Computed values

formula; functional; remark; hopping activation energy on the upper side of the step, on the terrace [eV]; step-edge diffusion barrier (hopping along the step's foot) [eV]; hopping barrier for interlayer transport down the step, measured from the upper-edge site [eV]; ΔEES for the hopping mechanism, ETS(descent) − ETS(terrace) [eV]; Eex for descent of the step (from the upper edge) [eV]; ES barrier for descent by exchange, E_saddle(step) − E_saddle(terrace) [eV]
a single Cu adatom at a close-packed step of Cu(100); PBEsol; the same calculation in r2SCAN+rVV10 missed its lab check on barriers; 0.625; 0.389; 0.900; 0.324; 0.630; 0.054
isolated Co adatom at the B-type step (triangular microfacet) on Rh(111); r2SCAN+rVV10; "this method missed its lab check on barriers; the slab's magnetism may be an artefact"; 0.172; 0.429; 0.601; 0.498; 0.362; 0.259